Computed values

[r2SCAN] orthorhombic YCmZr2O7 (Imma): size of the spin moment μ_S per curium atom with spin-orbit interaction included = 6.23 Bohr magnetons
[r2SCAN] tetragonal Y2CrPt9 (P4/mmm): magnitude of the Cr spin magnetic moment with spin-orbit coupling = 3.17 Bohr magnetons